DFT results

## AcVO3 (Pm-3m)
DFT-r2SCAN results
modulus of rigidity: 104 GPa
Young's modulus: 264 GPa

## Li3Au3Sn2 (P-4m2)
DFT-r2SCAN results
modulus of rigidity: 17 GPa
Young's modulus: 48 GPa

## SiTe (R3m)
r2SCAN+rVV10 results
modulus of rigidity: 39 GPa
Young's modulus: 88 GPa

## Zr3N (R-3c)
DFT-r2SCAN results
modulus of rigidity: 69 GPa
Young's modulus: 179 GPa